Computed values

| compound | case | method | remark | trap level Et(0/-1) measured from EV of the WSe₂ monolayer [eV] |
|---|---|---|---|---|
| Se vacancy near the interface of amorphous HfO2 on monolayer WSe2 | monolayer WSe₂ side of interface 1, 1.6 Å in, site with 3 W neighbours | r2SCAN+rVV10 | one site in one model; the same calculation in HSE06 missed its lab check | 0.98 |